Computed values

compound  space group  functional  directionally averaged resistivity–mean free path product [10⁻¹⁶ Ω m²]  resistivity–mean free path product in the basal plane [10⁻¹⁶ Ω m²]  ρ0 × λ (∥ c) [10⁻¹⁶ Ω m²]  ν_VRH  polycrystalline longitudinal elastic wave velocity vl [km/s]  aggregate shear-wave velocity VS [km/s]
SrAuNiZn  R3m  GGA-PBEsol  13.51  10.53  31.17  0.363  3.340  1.550
Pd2AgAl  P4/mmm  GGA-PBEsol  10.73  12.18  8.658  0.341  4.890  2.404
Sr2PtZn  R3m  GGA-PBEsol  21.41  21.68  20.90  0.328  2.697  1.363
Ni2CuIn  P4/mmm  GGA-PBEsol  15.55  19.80  10.88  0.312  5.206  2.721